HSE06 + SOC gives free carriers (electrons) in BaNiC₂ (Amm2, orthorhombic) a Seebeck coefficient at 300 K (doping 1e+18 per cm³) of -645 μV/K, a Seebeck coefficient at 300 K (doping 1e+19 per cm³) of -447 μV/K, a Seebeck coefficient at 300 K (doping 1e+20 per cm³) of -255 μV/K and a Seebeck coefficient at 300 K (doping 1e+21 per cm³) of -87 μV/K.

r2SCAN+rVV10 and r2SCAN gives HgCd₂Te₃ (Cmc2₁, orthorhombic) an elastic constant (C44) of 10.9 GPa, an elastic constant (C55) of 10.8 GPa and an elastic constant (C66) of 12.0 GPa.

r2SCAN+U gives SrMn₃(PO₄)₃ (Imma, orthorhombic) an isochoric specific heat at 298 K of 0.600 J/(g K).

PBEsol gives CaCu5-type YFe₅ (P6/mmm, hexagonal) a plasma energy (carriers by spin, majority) of 3.3 eV, a states at Fermi level (carriers by spin, majority) of 0.44 per eV per atom, an electron phonon coupling lambda (carriers by spin, majority) of 0.30, a transport electron phonon coupling (carriers by spin, majority) of 0.32, a plasma energy (carriers by spin, minority) of 3.2 eV and a states at Fermi level (carriers by spin, minority) of 0.36 per eV per atom.

r2SCAN + SOC gives CaYCuSe3 (Cmcm) a undoped Seebeck coefficient (600 K) of -243 μV/K and a undoped Seebeck coefficient (900 K) of -223 μV/K.

r2SCAN+U+rVV10 predicts that Mn₂PdO₆ (P3̄1m, trigonal) has a vibrational free energy (50 K) of 81 meV/atom, a vibrational free energy (100 K) of 80 meV/atom, a vibrational free energy (200 K) of 74 meV/atom, a vibrational free energy (298 K) of 63 meV/atom, a vibrational free energy (600 K) of -4 meV/atom and a vibrational free energy (1000 K) of -148 meV/atom.

r²SCAN gives Pd₃B (Pnma, orthorhombic) an electron phonon coupling lambda of 0.28, a three lowest branches share of lambda of 14 %, a superconducting temperature of 0.00 K, a superconducting temperature anisotropic of 0.00 K, a Sommerfeld coefficient with phonon enhancement of 4.2 mJ/(K² mol of formula units) and a states of both spins at Fermi level of 0.35 per eV per atom.

r²SCAN predicts that MgInF₅ (C2/c, monoclinic) (at 300 kelvin) has a lattice thermal conductivity (a) of 3.9 W/(m K), a lattice thermal conductivity (b) of 2.3 W/(m K) and a lattice thermal conductivity (c) of 2.6 W/(m K).